zinc-blende InP (#216), Na substituting for In, charge state -1, total spin 1/2, approximate point group C3v
functional: HSE06
net unpaired spin on all indium atoms combined: 0.00 electrons
net unpaired spin on all sodium atoms combined: 0.06 electrons
net unpaired spin on all phosphorus atoms combined: 0.94 electrons